DFT results

When triclinic BaCr2PaO8 (P-1) is calculated with r2SCAN+U, the 5f orbital population per Pa atom (occupied states) is 1.5, the normalized first moment of the occupied Pa 5f projected density of states about the VBM is -3.73 eV, the 2p orbital population per O atom (occupied states) is 4.7 and the normalized first moment of the occupied O 2p projected density of states about the VBM is -3.89 eV.
When tetragonal CrSnRuO6 (P42nm) is calculated with r2SCAN+U, the 4d orbital population per Ru atom (occupied states) is 5.5, the normalized first moment of the occupied Ru 4d projected density of states about the VBM is -4.42 eV, the 2p orbital population per O atom (occupied states) is 4.9 and the normalized first moment of the occupied O 2p projected density of states about the VBM is -3.68 eV.
When Sc2FeNiC (P4/mmm) is calculated with DFT-r2SCAN, the 2p orbital population per C atom (occupied states) is 3.5 and the occupied C 2p band center relative to the Fermi level is -3.48 eV.
When tetragonal PdCuZnAl (P4mm) is calculated with DFT-r2SCAN, the 3p orbital population per Al atom (occupied states) is 2.6 and the occupied Al 3p band center relative to the Fermi level is -4.30 eV.